Relaxed structures from a DFT study of HfCp(NMe2)3 adsorbed on hydroxylated wurtzite ZnO(10-10), with 3.0 terminal OH, 3.0 bridging OH and 3.0 H2O per nm²

They can include metastable forms and reference structures, such as a clean host or a free molecule. Learned potentials proposed many of the starting structures, and made any amorphous part.

A slab (C11H55HfN3O80Zn64), relaxed in r2SCAN+rVV10 with the first 88 atoms held:
214
Lattice="12.9027 0 0 0 10.3924 0 0 0 38" pbc="T T F"
H 1.854 4.167 5.003
H 8.318 4.17 5.008
H 1.847 9.373 5
H 8.319 9.37 5.009
H 6.069 4.037 5.57
H 12.515 4.037 5.569
H 6.075 9.238 5.571
H 12.517 9.236 5.568
O 1.286 4.003 5.761
O 5.088 4.026 5.765
O 7.744 4.007 5.762
O 11.533 4.026 5.764
O 1.282 9.206 5.76
O 5.092 9.226 5.764
O 7.747 9.205 5.763
O 11.533 9.224 5.76
H 4.942 3.122 6.176
H 11.389 3.121 6.174
H 4.946 8.321 6.171
H 11.388 8.32 6.169
H 1.544 2.453 6.562
H 7.999 2.456 6.565
H 1.546 7.647 6.561
H 8.002 7.651 6.565
O 4.84 1.925 7.349
O 11.291 1.925 7.347
Zn 1.596 5.087 7.326
Zn 8.048 5.091 7.327
O 4.841 7.121 7.347
O 11.292 7.121 7.347
Zn 1.595 10.286 7.326
Zn 8.048 10.287 7.33
Zn 4.858 0.016 7.388
Zn 11.307 0.016 7.384
O 1.598 1.899 7.387
O 8.049 1.902 7.389
Zn 4.857 5.213 7.388
Zn 11.308 5.212 7.388
O 1.599 7.095 7.386
O 8.051 7.097 7.39
Zn 3.285 2.573 8.286
Zn 6.37 2.577 8.334
Zn 9.738 2.574 8.288
Zn 12.822 2.575 8.333
O 3.223 4.545 8.29
O 9.675 4.546 8.292
Zn 3.287 7.769 8.285
Zn 6.372 7.772 8.333
Zn 9.739 7.77 8.288
Zn 12.823 7.772 8.332
O 3.223 9.742 8.289
O 9.676 9.742 8.292
O 0.008 4.541 8.365
O 6.46 4.542 8.366
O 0.007 9.737 8.365
O 6.46 9.737 8.367
O 3.217 1.942 10.145
O 9.669 1.943 10.146
O 3.217 7.139 10.144
O 9.669 7.139 10.147
O 0 1.941 10.18
O 6.451 1.942 10.181
Zn 0.002 5.164 10.217
Zn 3.221 5.161 10.169
Zn 6.453 5.164 10.218
Zn 9.673 5.161 10.171
O 0 7.138 10.18
O 6.451 7.138 10.181
Zn 0.001 10.359 10.217
Zn 3.221 10.357 10.169
Zn 6.452 10.36 10.218
Zn 9.673 10.357 10.171
Zn 1.617 2.58 11.08
Zn 4.825 2.575 11.082
Zn 8.068 2.58 11.08
Zn 11.278 2.576 11.082
O 1.624 4.546 11.136
O 4.824 4.545 11.131
O 8.075 4.546 11.136
O 11.277 4.545 11.132
Zn 1.617 7.777 11.079
Zn 4.826 7.771 11.081
Zn 8.068 7.777 11.08
Zn 11.279 7.772 11.082
O 1.623 9.742 11.136
O 4.824 9.74 11.131
O 8.075 9.743 11.136
O 11.276 9.74 11.132
O 1.599 1.961 12.948
O 4.846 1.958 12.955
O 8.045 1.962 12.954
O 11.291 1.958 12.954
Zn 1.608 5.192 12.989
Zn 4.844 5.185 12.982
Zn 8.057 5.19 12.988
Zn 11.292 5.185 12.983
O 1.597 7.161 12.953
O 4.841 7.157 12.957
O 8.048 7.159 12.954
O 11.295 7.157 12.959
Zn 1.607 10.385 12.99
Zn 4.838 10.379 12.985
Zn 8.055 10.386 12.989
Zn 11.292 10.378 12.984
Zn 3.219 2.585 13.87
Zn 6.446 2.577 13.922
Zn 9.666 2.581 13.873
Zn 12.901 2.582 13.905
O 0.001 4.56 13.926
O 3.224 4.558 13.897
O 6.454 4.556 13.928
O 9.671 4.554 13.9
Zn 3.216 7.782 13.878
Zn 6.447 7.778 13.916
Zn 9.669 7.777 13.877
Zn 12.901 7.774 13.923
O 9.67 9.75 13.9
O 0 9.751 13.926
O 3.22 9.753 13.905
O 6.452 9.756 13.932
O 3.213 1.961 15.711
O 9.659 1.956 15.722
Zn 3.309 5.197 15.74
Zn 9.747 5.188 15.743
O 3.208 7.161 15.727
O 9.661 7.153 15.728
Zn 9.748 10.383 15.743
O 6.442 1.965 15.804
O 12.897 1.96 15.774
Zn 6.381 5.184 15.786
Zn 12.836 5.191 15.786
O 6.443 7.158 15.792
O 12.9 7.163 15.805
Zn 3.294 10.389 15.755
Zn 6.372 10.385 15.792
Zn 12.836 10.379 15.785
Zn 1.618 2.518 16.745
Zn 4.802 2.63 16.71
Zn 11.277 2.628 16.682
O 1.627 4.523 16.668
O 4.833 4.541 16.735
O 8.07 4.512 16.694
O 11.281 4.537 16.727
Zn 4.812 7.829 16.704
Zn 11.265 7.815 16.715
O 1.613 9.717 16.698
O 4.827 9.737 16.74
O 8.067 9.709 16.693
O 11.279 9.726 16.729
Zn 8.072 2.504 16.76
Zn 1.624 7.712 16.779
Zn 8.068 7.7 16.755
H 1.686 5.078 17.494
H 8.116 5.069 17.516
H 1.651 10.303 17.508
H 8.12 10.256 17.518
H 11.201 0.512 17.862
H 4.699 0.556 17.939
H 4.744 5.736 17.91
H 11.161 5.706 17.897
O 1.903 1.424 18.287
O 8.41 1.432 18.333
O 11.047 1.416 18.284
O 4.527 1.458 18.333
O 1.952 6.593 18.316
O 4.597 6.638 18.325
O 8.362 6.623 18.33
O 11.011 6.605 18.323
H 10.058 1.429 18.46
H 3.526 1.46 18.48
H 3.612 6.644 18.514
H 10.027 6.621 18.51
H 0.451 3.973 18.944
H 12.771 8.636 19.035
H 7.865 1.597 19.108
H 1.368 1.65 19.07
H 1.392 6.758 19.08
H 7.77 6.78 19.071
H 2.105 9.501 19.479
H 11.83 3.414 19.621
C 12.828 3.754 19.886
H 2.531 3.44 19.991
C 12.6 8.672 20.125
H 11.524 8.741 20.277
H 9.994 10.376 20.346
H 12.739 4.714 20.421
H 0.026 7.703 20.536
C 1.837 9.598 20.541
H 10.089 2.641 20.589
N 0.639 2.761 20.672
N 0.404 9.773 20.729
H 2.402 0.051 20.944
C 1.99 3.247 20.93
H 2.192 8.688 21.051
C 10.266 0.524 21.239
C 10.322 1.928 21.364
H 2.564 2.522 21.508
H 1.973 4.196 21.489
Hf 12.732 1.112 21.659
C 10.638 10.351 22.482
C 10.729 2.236 22.684
H 10.713 9.297 22.704
H 10.873 3.228 23.087
N 1.115 1.042 23.232
H 1.538 9.384 23.271
C 10.916 1.017 23.379
H 0.783 3.092 23.572
C 1.669 10.272 23.889
H 2.744 0.006 24.084
C 1.229 2.222 24.064
H 2.281 2.469 24.267
H 11.238 0.913 24.404
H 1.186 10.085 24.861
H 0.729 2.091 25.037

A slab (C11H55HfN3O80Zn64), relaxed in r2SCAN+rVV10 with the first 88 atoms held:
214
Lattice="12.9027 0 0 0 10.3924 0 0 0 38" pbc="T T F"
H 1.854 4.167 5.003
H 8.318 4.17 5.008
H 1.847 9.373 5
H 8.319 9.37 5.009
H 6.069 4.037 5.57
H 12.515 4.037 5.569
H 6.075 9.238 5.571
H 12.517 9.236 5.568
O 1.286 4.003 5.761
O 5.088 4.026 5.765
O 7.744 4.007 5.762
O 11.533 4.026 5.764
O 1.282 9.206 5.76
O 5.092 9.226 5.764
O 7.747 9.205 5.763
O 11.533 9.224 5.76
H 4.942 3.122 6.176
H 11.389 3.121 6.174
H 4.946 8.321 6.171
H 11.388 8.32 6.169
H 1.544 2.453 6.562
H 7.999 2.456 6.565
H 1.546 7.647 6.561
H 8.002 7.651 6.565
O 4.84 1.925 7.349
O 11.291 1.925 7.347
Zn 1.596 5.087 7.326
Zn 8.048 5.091 7.327
O 4.841 7.121 7.347
O 11.292 7.121 7.347
Zn 1.595 10.286 7.326
Zn 8.048 10.287 7.33
Zn 4.858 0.016 7.388
Zn 11.307 0.016 7.384
O 1.598 1.899 7.387
O 8.049 1.902 7.389
Zn 4.857 5.213 7.388
Zn 11.308 5.212 7.388
O 1.599 7.095 7.386
O 8.051 7.097 7.39
Zn 3.285 2.573 8.286
Zn 6.37 2.577 8.334
Zn 9.738 2.574 8.288
Zn 12.822 2.575 8.333
O 3.223 4.545 8.29
O 9.675 4.546 8.292
Zn 3.287 7.769 8.285
Zn 6.372 7.772 8.333
Zn 9.739 7.77 8.288
Zn 12.823 7.772 8.332
O 3.223 9.742 8.289
O 9.676 9.742 8.292
O 0.008 4.541 8.365
O 6.46 4.542 8.366
O 0.007 9.737 8.365
O 6.46 9.737 8.367
O 3.217 1.942 10.145
O 9.669 1.943 10.146
O 3.217 7.139 10.144
O 9.669 7.139 10.147
O 0 1.941 10.18
O 6.451 1.942 10.181
Zn 0.002 5.164 10.217
Zn 3.221 5.161 10.169
Zn 6.453 5.164 10.218
Zn 9.673 5.161 10.171
O 0 7.138 10.18
O 6.451 7.138 10.181
Zn 0.001 10.359 10.217
Zn 3.221 10.357 10.169
Zn 6.452 10.36 10.218
Zn 9.673 10.357 10.171
Zn 1.617 2.58 11.08
Zn 4.825 2.575 11.082
Zn 8.068 2.58 11.08
Zn 11.278 2.576 11.082
O 1.624 4.546 11.136
O 4.824 4.545 11.131
O 8.075 4.546 11.136
O 11.277 4.545 11.132
Zn 1.617 7.777 11.079
Zn 4.826 7.771 11.081
Zn 8.068 7.777 11.08
Zn 11.279 7.772 11.082
O 1.623 9.742 11.136
O 4.824 9.74 11.131
O 8.075 9.743 11.136
O 11.276 9.74 11.132
O 1.598 1.966 12.954
O 4.842 1.963 12.959
O 8.046 1.963 12.954
O 11.291 1.961 12.956
Zn 1.609 5.19 12.99
Zn 4.843 5.182 12.985
Zn 8.059 5.189 12.99
Zn 11.292 5.183 12.985
O 1.599 7.159 12.951
O 4.844 7.155 12.956
O 8.051 7.158 12.951
O 11.297 7.155 12.956
Zn 1.606 10.389 12.985
Zn 4.842 10.383 12.981
Zn 8.059 10.386 12.989
Zn 11.295 10.381 12.981
Zn 3.217 2.588 13.877
Zn 6.449 2.581 13.923
Zn 9.664 2.584 13.88
Zn 12.896 2.583 13.914
O 0.003 4.56 13.931
O 3.222 4.56 13.908
O 6.454 4.559 13.934
O 9.673 4.556 13.904
Zn -0.001 7.775 13.917
Zn 3.218 7.778 13.872
Zn 6.452 7.776 13.914
Zn 9.67 7.777 13.877
O 9.677 9.749 13.891
O 0.004 9.752 13.924
O 3.221 9.752 13.894
O 6.449 9.754 13.923
Zn 3.29 0 15.732
Zn 9.759 0.001 15.733
O 3.207 1.966 15.728
O 9.652 1.966 15.726
O 9.666 7.147 15.721
O 3.215 7.16 15.723
O 6.437 1.968 15.802
O 12.89 1.965 15.789
Zn 3.306 5.195 15.754
Zn 6.389 5.184 15.796
Zn 9.751 5.182 15.754
Zn 12.832 5.186 15.79
O 0.001 7.159 15.796
O 6.452 7.158 15.792
Zn 6.389 10.387 15.782
Zn 12.834 10.384 15.78
O 8.078 9.707 16.646
Zn 4.811 2.639 16.71
Zn 11.257 2.628 16.705
O 1.622 4.518 16.698
O 4.833 4.548 16.747
O 8.074 4.503 16.703
O 11.286 4.538 16.74
Zn 4.824 7.836 16.683
Zn 11.266 7.827 16.698
O 1.62 9.711 16.683
O 4.824 9.747 16.724
O 11.286 9.735 16.725
Zn 1.612 2.511 16.752
Zn 8.061 2.496 16.793
Zn 1.625 7.704 16.76
Zn 8.081 7.712 16.759
H 1.676 5.064 17.525
H 8.121 5.061 17.525
H 1.663 10.277 17.502
H 8.158 10.304 17.456
H 4.689 0.507 17.838
H 11.191 0.534 17.903
H 11.183 5.74 17.915
H 4.754 5.776 17.937
O 8.399 1.331 18.279
O 1.869 1.416 18.322
O 4.558 1.399 18.3
O 11.032 1.432 18.322
O 1.957 6.643 18.338
O 8.383 6.621 18.32
O 11.037 6.645 18.323
O 4.599 6.684 18.328
H 3.586 1.425 18.512
H 10.041 1.42 18.495
H 3.612 6.687 18.516
H 10.053 6.657 18.513
H 6.384 3.706 18.883
H 7.803 1.283 19.049
H 1.201 1.52 19.006
H 1.388 6.811 19.094
H 7.823 6.812 19.079
H 7.452 9.22 19.162
H 3.918 4.007 19.41
H 5.748 9.623 19.375
C 6.683 9.462 19.911
C 6.555 3.751 19.974
H 7.457 3.172 20.197
H 6.774 4.803 20.218
H 9.126 10.252 20.332
H 3.732 9.687 20.351
C 4.254 4.092 20.458
H 6.565 8.561 20.54
H 4.481 5.154 20.629
N 7.072 0.237 20.685
H 2.649 1.705 20.724
N 5.41 3.266 20.719
H 3.42 3.82 21.103
C 8.437 0.046 21.169
C 3.764 10.26 21.266
C 3.181 1.135 21.469
H 8.785 0.928 21.705
Hf 5.708 1.488 21.672
H 8.515 9.571 21.844
C 4.408 9.876 22.467
H 4.957 8.959 22.627
C 3.458 1.54 22.796
H 6.793 4.215 22.837
N 6.917 2.152 23.165
H 3.164 2.473 23.255
C 4.211 0.515 23.416
C 7.199 3.514 23.566
H 8.282 3.688 23.65
H 7.223 0.178 23.836
C 7.439 1.209 24.132
H 8.531 1.295 24.229
H 4.582 0.526 24.43
H 6.76 3.748 24.548
H 7.008 1.367 25.134
